crystal	space group	system	measured	theory	remark	result
triclinic Mg8V5O16	P-1	-	-	DFT (r2SCAN)	-	shear modulus G 102 GPa; modulus of elasticity 249 GPa
tetragonal PbThN	P4/nmm	-	-	hybrid DFT (HSE06)	-	calculated energy gap 0.00 eV
(101)-oriented tetragonal dicobalt boride surface	I4/mcm	-	-	DFT (r2SCAN)	-	workfunction 4.41 eV
rhombohedral Sr14Sn3As12	R3	-	-	r2SCAN+rVV10	-	density 4.85 g/cm3; energy relative to competing phases -23 meV atom⁻¹; cohesion energy 3.80 eV atom⁻¹
tetragonal zircon bismuth vanadate	I41/amd	-	-	r2SCAN+rVV10	-	magnetic moment 0.00 μB per atom
U3Ni3Sn4	I-43d	-	-	DFT (r2SCAN)	-	enthalpy of formation -0.36 eV atom⁻¹
(001)-oriented tetragonal MgPd6Pb surface	P4/mmm	sites: 2	-	RPA, on RPBE's structures	-	RPA adsorption energy of CO -1.50 eV
half-Heusler YPdSb	-	-	-	hybrid DFT (HSE06)	-	calculated energy gap 0.44 eV
LuMoO4Cl	P-1	-	-	hybrid DFT (HSE06)	-	calculated direct gap Eg^dir 4.56 eV; density 5.19 g/cm3; energy relative to competing phases 18 meV atom⁻¹
NaGe3Te4	Cmmm	(111) surface	-	r2SCAN+rVV10	-	γ_surf 0.33 J/m²
orthorhombic MgCdZn2O4	Pmn21	-	-	hybrid DFT (HSE06)	-	magnetic moment 0.00 μB per atom
rhombohedral Sr4MoO6	R-3c	-	-	r2SCAN+rVV10	-	incompressibility 107 GPa
NiSi2	Fm-3m	(110) surface, no spin	-	DFT (LDA)	-	γ_surf 1.41 J/m²
(001)-oriented tetragonal TaCuGe2 surface	P4/nmm	slab: large	-	DFT (r2SCAN)	-	chlorine adsorption energy calculated with the r²SCAN functional -1.44 eV
CrSn7O16	Immm	-	-	r2SCANh	-	calculated energy gap 1.94 eV
stannite Cu2ZnSiTe4	I-42m	-	-	DFT (r2SCAN)	-	average volume per atom 26.6 Å^3/atom
(010)-oriented triclinic AgGa7Si8O28 surface	P1	-	-	DFT (r2SCAN)	may be polar	γ_surf 1.05 J/m²
ScGe3	Cmcm	-	-	r2SCAN+rVV10	-	elongation of the equilibrium morphology 1.05; flatness of the Wulff construction 1.05; fraction of the Wulff shape covered by the predominant {hkl} family 29 %; mean surface energy of the equilibrium morphology 1.197 J/m²; formation energy of a 5-nanometer particle -0.248 eV atom⁻¹; sphericity of the Wulff shape 0.96
(100)-oriented cubic LiTb16P15 surface	Im-3m	-	-	DFT (r2SCAN)	-	γ_surf 0.79 J/m²
grattarolaite (Fe3O3(PO4))	-	-	-	hybrid DFT (HSE06)	-	enthalpy of formation -1.97 eV atom⁻¹
Pd8As2Te	C2/m	-	-	DFT (r2SCAN)	-	density 10.56 g/cm3; energy relative to competing phases 24 meV atom⁻¹; cohesion energy 4.04 eV atom⁻¹; total DOS at the Fermi energy 0.39 per eV per atom
monoclinic Na3Mg2SbS6	C2/m	-	-	DFT (r2SCAN)	-	calculated energy gap 1.44 eV
cubic MgNi3O4	Pm-3m	neutral O monovacancy (V(O))	-	r2SCAN+U	-	vacancy-induced change in total magnetic moment 0.00 Bohr magnetons
tetragonal FeCd3In8Sn4As16	I-4m2	-	-	r2SCAN+rVV10	-	enthalpy of formation -0.24 eV atom⁻¹
BiPtTe	P213	-	-	DFT (r2SCAN)	-	enthalpy of formation -0.36 eV atom⁻¹
rocksalt hafnium carbide	Fm-3m	-	formation enthalpy = -230.3 kJ/mol (B1, 298 K)	DFT (r2SCAN)	-	enthalpy of formation -1.10 eV atom⁻¹
tetragonal Ba2CoF6	I4/mmm	-	-	r2SCAN+U	-	maximum atomic magnetic moment μ_max 2.59 Bohr magnetons; saturation magnetization 0.00 T; E(lowest non-FM order) − E(FM) -36 meV per magnetic atom
Ti4Nb3Mo2	P-1	(023) surface	-	DFT-PBEsol	-	γ_surf 2.33 J/m²
CuNb2Te4	Pm	-	-	r2SCAN+rVV10	-	average volume per atom 24.5 Å^3/atom
monoclinic Ca2TaMoO6	P21/c	-	-	r2SCAN+U	-	density 6.14 g/cm3; energy relative to competing phases -35 meV atom⁻¹
BaSc2F8	C2/m	-	-	DFT (r2SCAN)	-	shear modulus G 41 GPa; modulus of elasticity 110 GPa
orthorhombic Li2CdSiO4	Pmn21	-	-	DFT (r2SCAN)	-	hole polaron level depth (ε_pol − E_VBM) 1.82 eV; self-trapping energy of the hole polaron 0.58 eV